DFT results

r2SCAN gives Ba7EuIr2O12 (R32) a principal EFG component Vzz at the Ir site of 26.0 ×10²¹ V/m², an Ir quadrupolar asymmetry parameter ηQ of 0.77, an unsigned quadrupole coupling constant (QCC) of Ir of 514 MHz and a highest nuclear quadrupole resonance frequency of iridium of 281 MHz.

r²SCAN+U predicts that Ca2FeIrO6 (P21/c) has a principal EFG component Vzz at the Ir site of 19.4 ×10²¹ V/m², an Ir quadrupolar asymmetry parameter ηQ of 0.30, an unsigned quadrupole coupling constant (QCC) of Ir of 383 MHz and a highest nuclear quadrupole resonance frequency of iridium of 194 MHz.